- Ru4GeSi3 in R3, #146, under biaxial strain of +3.6% in the (11-20) plane: DFT-PBEsol (remark: without LO-TO splitting) highest-frequency Γ mode without LO–TO splitting 432 1/cm
- GeSiO4 in I41md, #109, under uniaxial strain of +1% in the [110] direction, other dimensions fixed: HSE06@PBE theoretical Eg (direct) 4.880 eV